Computed values

Formula	Space group	System	Theory	Remark	Energy of substitution [eV]
CsCl-type RhIn	Pm-3m	Cd substituting for Rh, 1 in 16	DFT (r2SCAN)	-	2.11
triclinic niobium trisulphide	-	Zr_Nb center (site 1 of 2), substituted fraction x = 1/8	r2SCAN+D3(BJ)	-	-1.46
orthorhombic lanthanum yttriate	-	Pb_Y center, substituted fraction x = 1/8	DFT (LDA)	doubtful: it includes the strain energy of another functional's geometry	7.60
In2Ga5Sb7	P1	S substituting for Sb (site 5 of 7), 1 in 14	optB86b-vdW	doubtful: it includes the strain energy of another functional's geometry	-0.32
A15 niobium-three-tin	-	Ti_Nb center, substituted fraction x = 1/24	r2SCAN+SOC	doubtful: it includes the strain energy of another functional's geometry	-0.11
CdHgTe2	I-42d, tetragonal	Au_Cd center, substituted fraction x = 1/8	r2SCAN+rVV10	-	1.47
Rh2Zn	I4/mmm, tetragonal	Al_Zn center, substituted fraction x = 1/9	N12	doubtful: it includes the strain energy of another functional's geometry	-1.11
CoNiSi3Zr3	Amm2, orthorhombic	Fe_Ni center, substituted fraction x = 1/6	hybrid DFT (HSE06)	-	1.75